{"formula": "WAl5", "sg": "P6322", "xc": "TPSS", "electronic density of states near the Fermi level (within about 0.4 eV) [states/eV per atom]": 0.186}
{"formula": "ZrTiTe3", "sg": "P-1", "case": "Se substituting for Te (4-fold site), 1 in 18", "xc": "PET-OMat-S (machine-learned potential)", "substitution energy [eV]": -0.66}
{"formula": "Ti2RhC (11-20) surface", "sg": "R-3m", "case": "film thickness 8.9 Å", "xc": "SCAN+rVV10", "electronic density of states near the Fermi level (within about 0.2 eV) [states/eV per atom]": 0.619}
{"formula": "SrMnSb2", "sg": "P4/nmm", "case": "(100) surface, 6.5 Å film", "xc": "HSE", "remark": "not the ground state", "computed E_gap [eV]": 0.00}
{"formula": "Y6In2N (111) surface", "sg": "Fm-3m", "case": "film thickness 5.5 Å", "xc": "r2SCAN+D3(BJ)-ATM", "electronic density of states near the Fermi level (within about 0.2 eV) [states/eV per atom]": 1.202}
{"formula": "MgBeSi2As4", "sg": "I-4", "xc": "SCAN", "average volume per atom [Å³ per atom]": 21.0}
{"formula": "Ir3Co", "sg": "P-6m2", "case": "substitutional Ru impurity at the Co site (Ru(Co)), 1 in every 9 substituted", "xc": "r²SCAN", "unit-cell edge length a [Å]": 2.701, "c-axis lattice parameter [Å]": 8.620, "average of the 12 shortest interatomic distances from the doping site [Å]": 2.662, "change in average atomic volume [%]": 0.507}
{"formula": "PdPtGe (100) surface", "sg": "I-4m2", "case": "film thickness 9.9 Å", "xc": "HSE", "electronic density of states near the Fermi level (within about 0.2 eV) [states/eV per atom]": 0.357}
{"formula": "Y4Sb3Bi", "sg": "Pm-3m", "case": "substitutional Te impurity at the Bi site (Te(Bi)), 1 in every 4 substituted", "xc": "rev-vdW-DF2", "remark": "doubtful: it includes the strain energy of another functional's geometry", "substitution energy [eV]": -1.24}
{"formula": "RbCeSe2", "sg": "R-3m", "xc": "HSE", "largest atomic spin magnetic moment [μB]": 0.986}
{"formula": "Cs2NbBr2I4", "sg": "I4/mmm", "case": "substitutional Bi impurity at the Nb site (Bi(Nb)), 1 in every 4 substituted", "xc": "HSE", "electronic density of states near the Fermi level (within about 0.4 eV) [states/eV per atom]": 0.305}
{"formula": "RbMgIrCl6", "sg": "P312", "xc": "HSEsol+SOC", "remark": "doubtful", "electron band mass [m₀]": 4.83}
{"formula": "LaGaOS2", "sg": "Pbcm", "case": "substitutional P impurity at the O site (P(O)), 1 in every 8 substituted", "xc": "r²SCAN", "total magnetic moment per cell [μB]": 1, "largest atomic spin magnetic moment [μB]": 0.328}
{"formula": "HfZr2Fe6Al3", "sg": "Immm", "xc": "MACE-MPA-0 (machine-learned potential)", "bulk elastic modulus [GPa]": 142}
{"formula": "Mn2As (dimanganese arsenide)", "case": "(110) surface slab, roughly 8 Å in thickness, outermost Mn sites occupied by Co", "xc": "optPBE-vdW", "remark": "doubtful", "electronic density of states near the Fermi level (within about 0.2 eV) [states/eV per atom]": 0.923, "spin polarization near EF [%]": -4.59, "largest atomic spin magnetic moment [μB]": 2.418}
{"formula": "YSc2Zn", "sg": "P4mm", "case": "neutral H at an interstitial site (H(i)), 32 atoms per supercell", "xc": "r²SCAN", "electronic density of states near the Fermi level (within about 0.4 eV) [states/eV per atom]": 1.206}
{"formula": "Au2AgIn2Sn", "sg": "P-4m2", "case": "substitutional Ge impurity at the Sn site (Ge(Sn)), 1 in every 4 substituted", "xc": "HSE", "substitution energy [eV]": 0.49}
{"formula": "Ta2Mo2Se7Te", "sg": "Pm", "case": "neutral Se-on-Mo antisite (Se(Mo)) (next to 6 Se), 24 atoms per supercell", "xc": "HSE", "electronic density of states near the Fermi level (within about 0.4 eV) [states/eV per atom]": 0.326}
{"formula": "Y5Ge3", "sg": "Fmmm", "case": "neutral Ge vacancy (9-fold site), 32-atom cell, Y-rich", "xc": "GGA-PBEsol", "defect formation energy [eV]": 0.91}
{"formula": "Mo5S6Se4", "sg": "Cm", "case": "ultrathin sheet, 1 layer thick", "xc": "rVV10", "ionization potential [eV]": 5.78}
{"formula": "CoNi4 (110) surface", "sg": "I4/m", "case": "film thickness 11.6 Å", "xc": "PBEsol+DMFT", "computed E_gap [eV]": 0.00}
{"formula": "PdAg2 (001) surface", "sg": "I4/mmm", "case": "film thickness 11.8 Å", "xc": "PBEsol+SOC", "electronic density of states near the Fermi level (within about 0.2 eV) [states/eV per atom]": 0.385}
{"formula": "GeS2 (germanium disulfide)", "sg": "Fdd2", "case": "substitutional Sn impurity at the Ge site (Sn(Ge)) (site 1 of 2), 1 in every 12 substituted", "xc": "HSE", "substitution energy [eV]": 0.04}
{"formula": "IrRh2In3 (010) surface", "sg": "Cmmm", "case": "film thickness 19.7 Å", "xc": "HSE12s", "computed E_gap [eV]": 0.00}